With DFT-r2SCAN, we obtain for orthorhombic LaPu₂N₄ [Cmc2₁, orthorhombic] a CBM effective mass of 1.20 m0. Calculations on orthorhombic CaNiVO(PO₄)₂ [Pnma, orthorhombic] with r2SCAN+U yield a CBM effective mass of 12.00 m0. Calculations on monoclinic Cu₂Ga₂SeS₃ [C2, monoclinic] with DFT-r2SCAN yield a CBM effective mass of 0.17 m0. With r2SCAN+rVV10, we obtain for orthorhombic CsGdZnS₃ [Cmcm, orthorhombic] a CBM effective mass of 1.40 m0. Calculations on SrGa2P2 [P2/m] with DFT-r2SCAN yield a CBM effective mass of 0.34 m0. Calculations on tetragonal Cs₂K₂SI₂ [I4/mmm, tetragonal] with r2SCAN+rVV10 yield a CBM effective mass of 0.40 m0. With DFT-r2SCAN, we obtain for Cs2K4Mg2O5 [C2/m] a CBM effective mass of 0.45 m0. Calculations on ScCrF5 [P21/c] with r2SCAN+U yield a CBM effective mass of 3.60 m0. Calculations on tetragonal LiBrF₄ [I-4, tetragonal] with DFT-r2SCAN yield a CBM effective mass of 2.70 m0. Calculations on monoclinic K₂CeDySe₄ [P2/m, monoclinic] with r2SCAN+rVV10 yield a CBM effective mass of 1.70 m0. Calculations on monoclinic C₈H₆FKO₃ [P2₁/c, monoclinic] with r2SCAN+rVV10 yield a CBM effective mass of 3.30 m0. Calculations on trigonal CsCrGe₂Cl₈ [P-3, trigonal] with r2SCAN+U+rVV10 yield a CBM effective mass of 3.50 m0.